rock-salt CsF in Fm-3m | hybrid DFT (HSE06) | computed direct band gap 7.54 eV
bismuth zinc oxyborate in Pba2 | r2SCAN+rVV10, corrected for spin-orbit coupling | enthalpy of formation -1.91 eV atom⁻¹